Calculated properties

| crystal | symmetry | system | theory | result | experimental value |
|---|---|---|---|---|---|
| AgGaGeS₄ | I-4 | - | r²SCAN+rVV10 | mass density 4.04 g/cm³; energy relative to competing phases -2 meV per atom; cohesive energy E_c 3.75 eV/atom | AgGaGeS4 (Fdd2): density 3.97 g/cm³ (X-ray density, X-ray diffraction) |
| LaAuGe | P6₃mc | - | DFT (PBE) | mass density 9.38 g/cm³; cohesive energy E_c 4.56 eV/atom; DOS(E_F) 0.17 per eV per atom | - |
| InAlS₃ | Cc | - | DFT (r2SCAN) | mass density 3.21 g/cm³; energy relative to competing phases 39 meV per atom; cohesive energy E_c 3.95 eV/atom | - |
| Ca₂CuNiN₂ | P4₂/mnm | - | DFT (r2SCAN) | mass density 4.28 g/cm³; energy relative to competing phases 24 meV per atom; cohesive energy E_c 4.40 eV/atom; DOS(E_F) 0.29 per eV per atom | - |
| K₃W₂Co₄As₆ | C2/m | - | DFT (r2SCAN) | mass density 6.29 g/cm³; energy relative to competing phases 52 meV per atom; cohesive energy E_c 3.94 eV/atom; DOS(E_F) 0.26 per eV per atom | - |
| ZrNCl | R-3m | - | r²SCAN+D4 | mass density 4.45 g/cm³; energy relative to competing phases -189 meV per atom | - |
| Tl₂PtSe₄ | I4/m | - | vdW-DF-cx | mass density 7.62 g/cm³; energy relative to competing phases 125 meV per atom | - |
| BaHf₂Pd₂ | I4/mmm | spin polarisation off | DFT (r2SCAN) | mass density 10.34 g/cm³; cohesive energy E_c 5.08 eV/atom; DOS(E_F) 0.62 per eV per atom | - |
| 1T-TiS₂ | P-3m1 | - | r²SCAN+D4 | mass density 3.18 g/cm³; energy relative to competing phases -28 meV per atom | density 3.242 g/cm³ (CdI2 type, single crystal, measured density) |
| Ir2AlB2 | I4/mmm | - | DFT (PBE) | mass density 12.54 g/cm³; energy relative to competing phases 36 meV per atom; cohesive energy E_c 6.54 eV/atom; DOS(E_F) 0.42 per eV per atom | - |
| ScMg3 | P63/mmc | - | DFT (r2SCAN) | mass density 2.14 g/cm³; energy relative to competing phases -8 meV per atom; cohesive energy E_c 2.32 eV/atom; DOS(E_F) 0.94 per eV per atom | - |
| NdMg₅Ni | Cmcm | - | DFT (r2SCAN) | mass density 3.52 g/cm³; energy relative to competing phases 7 meV per atom; DOS(E_F) 0.40 per eV per atom | - |
| FeVO₄-II | - | - | r²SCAN+U | mass density 3.96 g/cm³; energy relative to competing phases 4 meV per atom | FeVO4 (P-1): density 3.68 g/cm³ |
| BaAlGeH | P3m1 | - | DFT (r2SCAN) | mass density 4.59 g/cm³; energy relative to competing phases -92 meV per atom; cohesive energy E_c 3.60 eV/atom | - |
| Tb₂Mg₃Ni₂ | Cmmm | - | DFT (r2SCAN) | mass density 5.63 g/cm³; energy relative to competing phases -1 meV per atom; DOS(E_F) 0.61 per eV per atom | - |
| Sc₃PtGa₃Ge₂ | P-62m | - | DFT (r2SCAN) | mass density 7.24 g/cm³; energy relative to competing phases 0 meV per atom; cohesive energy E_c 4.62 eV/atom; DOS(E_F) 0.51 per eV per atom | - |
| KPt2 | Fd-3m | - | DFT (PBE) | mass density 11.89 g/cm³; energy relative to competing phases -186 meV per atom; cohesive energy E_c 4.17 eV/atom; DOS(E_F) 0.41 per eV per atom | - |
| TaO(PO₄) | Cmcm | - | DFT (r2SCAN) | mass density 4.67 g/cm³; energy relative to competing phases -175 meV per atom; cohesive energy E_c 6.46 eV/atom | - |
| ErLuCl₆ | C2/c | - | r²SCAN+rVV10 | mass density 3.95 g/cm³; energy relative to competing phases 7 meV per atom | - |
| Zr₂Nb₂Tl₂C₃ | P-3m1 | - | r²SCAN+rVV10 | mass density 9.44 g/cm³; energy relative to competing phases 90 meV per atom; cohesive energy E_c 6.53 eV/atom; DOS(E_F) 0.39 per eV per atom | - |
| Hf₂Pd₃Au₃ | Pmm2 | - | DFT (PBE) | mass density 15.21 g/cm³; energy relative to competing phases 15 meV per atom; cohesive energy E_c 4.80 eV/atom; DOS(E_F) 0.39 per eV per atom | - |
| palmierite-type Sr₃V₂O₈ | - | - | DFT (r2SCAN) | mass density 4.48 g/cm³; energy relative to competing phases -90 meV per atom; cohesive energy E_c 6.01 eV/atom | - |
| ZnInF₃ | Pm-3m | - | DFT (r2SCAN) | mass density 5.65 g/cm³; energy relative to competing phases 68 meV per atom; cohesive energy E_c 3.54 eV/atom | - |
| Mg₃InP₃ | P2₁/c | - | DFT (r2SCAN) | mass density 2.87 g/cm³; cohesive energy E_c 3.16 eV/atom | - |
| SrCdSnS₄ | I-4 | - | DFT (r2SCAN) | mass density 4.02 g/cm³; energy relative to competing phases 36 meV per atom; cohesive energy E_c 3.69 eV/atom | SrCdSnS4 (orthorhombic): density 4.128 g/cm³ (calculated from X-ray cell) |
| LaThB₂C₂ | C2/m | - | DFT (r2SCAN) | mass density 7.18 g/cm³; cohesive energy E_c 6.75 eV/atom; DOS(E_F) 0.337 per eV per atom | - |
| CaY₂Se₄ | Imma | - | DFT (r2SCAN) | mass density 4.46 g/cm³; energy relative to competing phases 15 meV per atom; cohesive energy E_c 5.14 eV/atom | CaY2Se4 (Yb3Se4 type): density 4.47 g/cm³ (X-ray) |
| SrAgGe | P6₃/mmc | - | DFT (PBE) | mass density 5.62 g/cm³; cohesive energy E_c 3.04 eV/atom; DOS(E_F) 0.81 per eV per atom | - |
| SmAg2Ge2 | I4/mmm | - | DFT (r2SCAN) | mass density 8.50 g/cm³; energy relative to competing phases -3 meV per atom; DOS(E_F) 0.20 per eV per atom | - |
| Pb5Sn2Te8 | P-3m1 | - | DFT (r2SCAN) | mass density 7.47 g/cm³; energy relative to competing phases 33 meV per atom; cohesive energy E_c 2.96 eV/atom; DOS(E_F) 0.45 per eV per atom | - |
| TlCu₅Se₃ | P1 | - | DFT (r2SCAN) | mass density 7.51 g/cm³; cohesive energy E_c 3.40 eV/atom | - |
| ordered In₀.₂₅Al₀.₇₅N | Pm | - | DFT (r2SCAN) | mass density 4.53 g/cm³; cohesive energy E_c 5.25 eV/atom | - |